[WC] tetragonal MgNiSi(100) [P4/nmm, No. 129], 7.7-Å-thick slab: workfunction = 4.17 eV
[DFT (PBEsol)] monoclinic HfMnSi2V [C2/m, No. 12]: incompressibility = 175 GPa
[MS1] rhombohedral AlGaO2 [R-3m, No. 166], F_O, 1/14 substitution (remark: doubtful: it includes the strain energy of another functional's geometry): substitutional energy = 0.15 eV
[HISS] triclinic AgO6V2(100) [P-1, No. 2], 3.5-Å-thick slab: theoretical VBM–CBM gap = 2.32 eV
[rev-vdW-DF2] AgPd23Cu8B4 [P4mm]: density of states N(E) averaged over approximately EF ± 0.4 eV = 0.599 states/eV per atom
[r2SCAN meta-GGA] monoclinic LaP2Sb(010) [Cm, No. 8], 4.0-Å-thick slab: CBM depth below vacuum = 4.85 eV
[r2SCAN meta-GGA] W2Al [P-3m1], (11-20) surface, 13.3 Å film: density of states N(E) averaged over approximately EF ± 0.2 eV = 0.600 states/eV per atom
[DFT (PBEsol)] orthorhombic Mg14NiSn [Amm2, No. 38]: density of states N(E) averaged over approximately EF ± 0.4 eV = 0.407 states/eV per atom
[r2SCAN meta-GGA] Ti3NTe [Cmcm], neutral Ti vacancy (site 1 of 2), 30-atom cell: average outward movement of the atoms coordinating the defect site = 0.038 Å, maximum displacement of a host atom from its unrelaxed position = 0.114 Å
[r2SCAN+SOC] monoclinic P5Sb [P2_1/m, No. 11]: theoretical VBM–CBM gap = 0.00 eV
[r2SCAN+D3(BJ)-ATM+SOC] Ir5Rh4 [Immm], (001) surface, 5.7 Å film (remark: doubtful: it includes the strain energy of another functional's geometry): γ_surf = 3.26 J/m^2
[vdW-DF2] Ga4P2AsSb [Cm]: theoretical VBM–CBM gap = 0.00 eV
[r2SCAN meta-GGA] tetragonal Au4Ti [I4/m, No. 87]: volume per atom = 17.0 A^3/atom
[PET-OMat-S+D3(BJ) (machine-learned potential)] rhombohedral KLaS2 [R-3m, No. 166], Ti_La, 1/7 substitution: substitutional energy = 3.11 eV
[HSE06 hybrid DFT] hexagonal SnTe2 [P6_3mc, No. 186], Sb_Te (site 1 of 2), 1/16 substitution: density of states N(E) averaged over approximately EF ± 0.4 eV = 0.388 states/eV per atom
[DFT-LDA] tetragonal As3Ca2MnNi4 [P-4m2, No. 115], V_Ni (q = 0) (site 2 of 3), vs. pure elements, 30 atoms/cell (remark: not the ground state; doubtful: it includes the strain energy of another functional's geometry): energy of formation = 0.88 eV
[r2SCAN+SOC] monoclinic Mo4Ta2TiW2 [C2/m, No. 12]: density of states N(E) averaged over approximately EF ± 0.2 eV = 0.548 states/eV per atom
[r2SCAN+rVV10] tetragonal CaCu2Mg2 [I4/mmm, No. 139]: density of states N(E) averaged over approximately EF ± 0.4 eV = 0.439 states/eV per atom
[MACE-MPA-0 (machine-learned potential)] YCrPt6 [P4/mmm], neutral Pt vacancy (next to 4 Cr and 8 Pt), 32-atom cell, from the pure elements: energy of formation = 1.57 eV
[r2SCAN meta-GGA] B2 PtAl [Pm-3m], (110) surface, 10.8 Å film: average nearest-neighbour interatomic distance = 2.590 Å, slab thickness between the outermost nuclei = 8.735 Å, smallest interatomic separation = 2.535 Å
[HSE06 hybrid DFT] orthorhombic Al2MnO8W [Cmmm, No. 65]: electron band mass = 0.55 m0
[BEEF-vdW] CoNbGe2 [P4/nmm], (100) surface, 12.9 Å film: workfunction = 4.61 eV
[OFR2] monoclinic FeSc3Si3 [C2/m, No. 12], Hf_Sc (10-fold site), 1/18 substitution (remark: doubtful: it includes the strain energy of another functional's geometry): substitutional energy = -0.05 eV
[MS0] trigonal BeMgTe3Zn(11-20) [P3m1, No. 156], 4.2-Å-thick slab (remark: doubtful: it includes the strain energy of another functional's geometry): γ_surf = 0.25 J/m^2